First-principles data

| formula | symmetry | case | method | calculated gap between filled and empty levels [eV] |
|---|---|---|---|---|
| Hg4ZnSe5 | R3m | Ga substituting for Hg (site 1 of 4), 25% Ga | DFT (r2SCAN) | 0.000 |
| half-Heusler ScNiSb | - | point defect Ag_Ni, 25% Ag | PBEsol+U | 0.000 |